DFT results

[r2SCAN+rVV10] (101) surface of non-polar orthorhombic (Pbcn) ZrO2, with water at a chemical potential of -1.0 eV from a free molecule's energy at 0 K, lowest termination found (remark: not checked against measurements; the Pbcn crystal isn't quite a minimum): water coverage = 7.4 H2O per nm²
[r2SCAN+rVV10] the (111) surface of polar orthorhombic (Pca21) HfO2, polar axis c, with water at a chemical potential of -1.0 eV from a free molecule's energy at 0 K, lowest termination found, mean of both sides, with H⁺ taken off on the polarization's positive face and H⁺ added on its negative one (remark: not checked against measurements): water coverage = 8.9 H2O per nm²
[r2SCAN+rVV10] m-Hf0.5Zr0.5O2(-111) surface (P21/c phase), with water at a chemical potential of -1.0 eV from a free molecule's energy at 0 K, lowest termination found (remark: not checked against measurements): water coverage = 6.8 H2O per nm²